DFT results

crystal  symmetry  system  functional  remark  result
O-vacancy defect with SH added, near the a-SiO$_2$/a-InGaZnO$_4$ heterointerface  -  a-InGaZnO$_4$ side of interface 1, d = 0.8 Å  HSE06 hybrid DFT  one site in one model; a lower structure may be missing; the passivant doesn't stay bonded at the defect; includes a wider rearrangement of the stack; an unsure charge correction; not checked against measurements  passivation reaction energy (negative if exothermic) exchanging atoms with orthorhombic S8 and H2 molecules (Fermi level at mid-gap of amorphous InGaZnO4) -2.97 eV; passivation reaction energy at the midgap Fermi level of amorphous InGaZnO$_4$, H$_2$S consumed and 1/2 H$_2$ formed (negative if exothermic) -2.54 eV
RuAl (ruthenium aluminide)  Pm$\bar{3}$m  Cl adatom on the (110) surface, stepped (5 4 $\bar{1}$) surface without reconstruction, 10.9 Å terraces, step edges parallel to [1$\bar{1}$1], one Cl for every 10.3 Å of step, at the terrace center and 1-fold coordinated by terrace Al  GGA-PBEsol  -  Δz above the unrelaxed top layer of the terrace 2.20 angstrom; shortest chlorine-aluminum distance 2.22 angstrom
(101)-oriented alpha-cristobalite SiO$_2$ with 4.9 Q3 Si-OH surface sites per nm²  -  band of the bend of CH bonded to two C and Mg (the 4th highest in wavenumber of 4 such; 3 modes per cell) at the reacting site after the step O-SiMe3* + MgCp2 → O-Mg(C5H5)* + Si(C5H5)Me3 (earlier: SiMe3(NMe2) binds at O-H and loses NMe2 as HNMe2), cell area 1.6 nm²  rev-vdW-DF2  not checked against measurements; the product may have lower forms  IR intensity per cell from the dynamic dipole normal to the surface 190 km/mol
the gas-phase addition OsO4 + HBr → OsO3(OH)Br  -  -  PBE0-D3(BJ)//ωB97X-D3(BJ)  not checked against measurements  activation enthalpy ΔH‡ at 298 K for the singlet pathway from isolated reactants 69.6 kJ/mol
low-density non-crystalline InGaZnO$_4$ (mass density 5.24 g/cm³)  -  H atom (neighbours Ga at 1.53 Å (which has 3 O), Zn at 2.08 Å (3 O); nearest O at 2.12 and 2.71 Å) at an O vacancy with one H 3.9 Å away (charge 0; as H on metal; the missing O was bonded to 1 In, 2 Ga and 1 Zn; the metals nearest to the vacant site are In at 2.0 Å, Zn at 2.3 Å, Zn at 2.4 Å, In at 2.6 Å and Zn at 3.5 Å)  HSE06 on r²SCAN geometries  a learned potential made the glass; it may ionize in a larger cell; this form is never the stable one in HSE06  s-orbital spin population in the atom's PAW sphere 0.002 electrons
decomposition of surface-bound N$_2$O to surface-bound NO and N on Mo(110) with 1.7 coadsorbed C$_6$H$_6$ per nm²  -  surface cell area 1.75 nm²  harmonic transition-state theory on rev-vdW-DF2  this method missed its lab check on clean surfaces' barriers; the barrier may be too high, as the path starts above the reactants' lowest state; the layer rearranges into a higher form than its reference, and a lower one may exist; a lower path, on which other bonds change too, may exist  log10 of the reverse rate coefficient in s⁻¹ per surface site at 300 °C, for unit coverages of the reacting species -12.8; log₁₀ of the reaction probability per gas-surface collision at 300 °C, without blocking by the layer 0.0
theta-aluminum oxide  -  defect pair of aluminum-site magnesium and aluminum-site hafnium, charge -1, spin 1/2, on the Al site with 6 O at a mean 1.93 Å and the Al site with 6 O at a mean 1.93 Å, about C1 symmetry, nucleus: Al with 4 O at 1.75 to 1.80 Å, 3.01 Å from the atom with the most spin  HSE06 hybrid DFT  the isotropic part lacks core polarization  smallest-magnitude principal value of the ²⁷Al hyperfine tensor 8.97 MHz; intermediate-magnitude principal component of A(²⁷Al) 9.88 MHz; aluminum-27 A-tensor principal value with the largest magnitude 27.4 MHz
bare W(110)  -  Ti atom (in Br2Ti; bonded to 2 Br, and to 4 W of the surface) of reacted TiBr4 (split into Br2Ti (on W) and 2 × Br (on W)), coverage 0.88 per nm²  PBEsol ΔSCF on r²SCAN+rVV10 geometries  not checked against measurements; other products may be lower; less sure for a transition metal in a compound  XPS chemical shift of Ti 2p3/2 vs. Ti bonded to 4 Br in TiBr$_4$(g) (adsorbate-free surface work function added) -4.69 eV
Cl-for-Si substitution at the commensurate tetragonal MoSi$_2$(110)/bcc Ta(110) interface  -  solute on the most open Si site, interfacial coverage 1 atom / 1.06 nm², surface cells matched 3:7, rotation 24.7°, Ta strained 1.4% and -3.1%  r2SCAN meta-GGA  not checked against measurements; an idealized interface, with no sites tried inside the Ta  impurity segregation energy with respect to a substitutional lattice site in bulk MoSi$_2$ (negative if bound) -1.45 eV
amorphous InZnO_x (In/Zn = 5/1)  -  O atom (bonded to 3 In and 1 Zn; 3.27 Å from the defect) at an O vacancy (charge +2; the missing O was bonded to 4 In; nearest metals In at 2.3 Å, In at 2.7 Å, In at 2.7 Å, In at 2.8 Å and In at 3.4 Å)  r2SCAN meta-GGA  not checked against measurements; a learned potential made the glass; without the cell's charged background, about 0.2 eV higher per unit of positive charge; with the core hole its sign may differ  initial-state O 1s core-level binding energy shift relative to the O average in the defect-free film -0.04 eV; ΔE$_B$(O 1s, initial state) with respect to the same site in the defect-free cell 0.06 eV
InAlP2  P-4m2  I on P's site  r2SCAN meta-GGA  -  shortest I–Al bond length, q = +2 2.80 angstrom; off-center displacement of I (charge state +2) 0.02 angstrom; shortest I–Al bond length, q = 0 2.78 angstrom; off-center displacement of I (charge state 0) 0.20 angstrom
interstitially incorporated Ge in H-containing amorphous SiOCN (11% H)  -  E$_F$ at midgap  PBEsol on r²SCAN geometries  not checked against measurements; the glass is a bond-switching model; no lower charge was tried  lowest-energy charge state 0.00 e
β-Si3N4(0001) with 6.0 OH and 6.0 NH per nm²  -  etch step (*N)2SiF2 + HF(g) + H2O(g) → (*N)SiF3 + *NH + H2O(g) (HF breaking the Si-N back bond, with H2O as the proton's relay; once the site has reacted with 1 HF; the site also has a dative bond to *NH2), 1.50 nm² cell  r²SCAN+rVV10  not checked against measurements; a better way to the gas may need less; the surface is metastable, as it has a lower form  E$_{des}$ of the gaseous product 0.51 eV
HfZrO$_4$ (HZO)  Pc  defect pair of a vacancy on the hafnium sublattice and hafnium-site tungsten, polar orthorhombic phase, Hf and Zr in alternate (001) planes, charge -1, spin 1/2, about C1 symmetry, nucleus: Hf with 7 O at 2.02 to 2.26 Å, 2.12 Å from the atom with the most spin  HSE06 hybrid DFT  this charge is never the stable one; the isotropic part lacks core polarization  ¹⁷⁷Hf HFC principal value A$_{ii}$ (lowest in magnitude) -19.7 MHz; intermediate-magnitude principal value of the ¹⁷⁷Hf hyperfine tensor -21.7 MHz; ¹⁷⁷Hf A-tensor eigenvalue of largest magnitude -22.4 MHz
c-boron nitride  -  boron-site carbon, total magnetization (μB): 0 for q = +1, 1 for q = 0  r2SCAN meta-GGA  one charge is never the lowest (negative U); such values missed their lab check  relaxation energy in charge state +1, from the equilibrium geometry of charge state 0 1.92 eV; Huang–Rhys factor for lattice relaxation after the charge-state change 0 → +1, evaluated in charge state +1 18; effective vibrational energy ħΩ of the charge +1 state along the +1/0 configuration coordinate 104 meV; effective vibrational energy ħΩ of the charge 0 state along the +1/0 configuration coordinate 80 meV; spectral width of the emission at T = 0 K (h⁺ capture, initial q = 0) 0.76 eV
polar orthorhombic (Pca21) HfO2 with La on 12.5% of the cation sites and compensating vacancies on 3.12% of the O sites, with the dopants filling adjacent cation planes in turn, normal to the polar phase's a axis  -  stress-free, Hf28La4O62 cell  HSE06 hybrid DFT  not checked against measurements  calculated band gap E$_g$ (counting any defect levels) 5.40 eV
the gas-phase reaction SiCl3(NHMe) → SiHCl3 + HN=CH2  -  -  PBE0-D3(BJ)  not checked against measurements  Δ‡S (one step, 298 K, 1 bar) -11 J/(mol K)
reactant complex of the gas-phase oxidative addition Rh(EtCp)(CO) + H2S → RhH(EtCp)(SH)(CO)  -  S = 0  ωB97X-D3(BJ)  -  length of the S–H bond that is cleaved in the reaction 1.35 angstrom; sulfur-hydrogen bond order from Mayer analysis for the bond that the reaction breaks 0.94; r(Rh–S) for the bond made in the reaction 2.29 angstrom; Mayer bond index of the Rh-S bond that the reaction creates 0.70; r(Rh–H) for the bond made in the reaction 3.02 angstrom; Mayer bond index of the Rh-H bond that the reaction creates 0.00
bare monoclinic ZrO2(001)  -  ordered monolayer of the carboxylic acid C13H26O2 (R-COOH → RCOO* + H*, R = dodecyl, H* on a surface anion)  rev-vdW-DF2  this kind of calculation missed its lab check; at one density or more, includes a rearrangement of the surface  coverage Γ with the lowest energy per adsorbed molecule (2.48 or 3.73) 2.48 molecules/nm²
AlSb (aluminum antimonide)  F$\bar{4}$3m  fully relaxed (111)[11$\bar{2}$] shear deformation  r2SCAN meta-GGA  -  strain perpendicular to the slip plane at a shear strain of 42% -3.0 %; strain perpendicular to the slip plane at a shear strain of 45.5% -3.8 %
Si$_{0.5}$Ge$_{0.5}$(100)-(2×1):Cl surface with one Cl bonded to each dimer atom  -  one impact of a neutral 25 eV Kr atom, straight down the normal, aimed 0.53 Å off the Cl atom sitting 2.0 Å above the top and 1.22 Å off the Ge atom at the top, slab at 0 K, depth measured downward from the host's highest atom, negative above  r²SCAN molecular dynamics  one trajectory, not a mean  depth of the projectile at t = 1.3 fs -5.79 angstrom; depth of the projectile at t = 9.8 fs -5.14 angstrom; depth of the projectile at t = 18.5 fs -4.49 angstrom; depth of the projectile at t = 27.5 fs -3.85 angstrom; depth of the projectile at t = 33.7 fs -3.47 angstrom; depth of the projectile at t = 41.1 fs -3.15 angstrom
rutile GeO$_2$, clean (110) surface  -  ordered monolayer of the phosphonic acid C10H6F17O3P (R-PO(OH)2 → RPO3H* + H*, R = 1H,1H,2H,2H-perfluorodecyl, H* on a surface anion), packing density 2.8 molecules/nm², 1 per supercell  optB88-vdW on rev-vdW-DF2 geometries  not checked against measurements; sensitive to the slab's thickness  grafting energy per molecule from the vapour onto the ungrafted surface (favourable when negative) -4.16 eV
the reaction SiIN(CH3)2* → SiN(CH3)2* + I* on Si/Ti-terminated C54-TiSi2(131) (axes a < b < c)  -  -  harmonic transition-state theory on RPBE//rev-vdW-DF2  a bond is so stretched that an adsorbate may be little more than its pieces  log10 of the forward rate constant in s⁻¹ at 200 °C 8.7; log10 of the forward rate constant in s⁻¹ at 300 °C 9.4; log10 of the forward rate constant in s⁻¹ at 400 °C 9.9
a-InGaZnO (In:Ga:Zn = 3:2:1)  -  O atom (bonded to 3 In and 1 Zn; 3.00 Å from the defect) at interstitial H (charge +1; as a hydroxyl; nearest metals Zn at 2.4 Å, Ga at 2.5 Å, Zn at 2.5 Å, In at 2.9 Å and In at 3.1 Å)  r2SCAN meta-GGA  not checked against measurements; a learned potential made the glass; without the cell's charged background, about 0.2 eV higher per unit of positive charge; with the core hole its sign may differ  initial-state O 1s core-level binding energy shift relative to the O average in the defect-free film -0.47 eV; ΔE$_B$(O 1s, initial state) with respect to the same site in the defect-free cell -0.01 eV